According to r2SCAN ΔSCF on r2SCAN+rVV10 geometries, a surface Ti atom (bonded to 5 N, and to N of the adsorbate; 0.2 Å above the adsorbate-free surface's top heavy atom) beside the adsorbed product of the step Zr(NMe2)4 → Zr(NMe2)3* + NMe2* on bare TiN(100) surface (θ = 0.86 nm⁻²) (remark: its lab check passed, but had no case like this; the program warned about the relaxation's electronic state; the product may have lower forms) has a Ti 2p3/2 CLS relative to the substrate component of 0.51 eV, a Ti 2p3/2 CLS in the initial-state approximation, relative to the substrate peak of 0.50 eV and a final-state (screening) contribution to the Ti 2p3/2 binding energy shift from the substrate line of 0.01 eV. According to PBEsol ΔSCF on r2SCAN+rVV10 geometries, a surface Ti atom (bonded to 5 O, and to F of the adsorbate; 0.7 Å below the adsorbate-free surface's top heavy atom; one of 2 alike) beside intact adsorbed SiF4 on bare anatase TiO2(101) (coverage 0.86 per nm²) (remark: its lab check passed, but had no case like this; at best metastable, as a reacted form is lower; less sure for a transition metal in a compound) has a Ti 2p3/2 CLS relative to the substrate component of 0.04 eV.